Calculated properties

Within r2SCAN+SOC, a substitutional Mg impurity at the Li site in cubic F6LiW (Fm-3m) (site fraction 1/4) (remark: doubtful: the average over energy may be far from the value at the Fermi level itself, and can even change the other way) is found to have a near-Fermi-level density of states (DOS, window half-width ≈ 0.4 eV) of 0.693 states/eV per atom.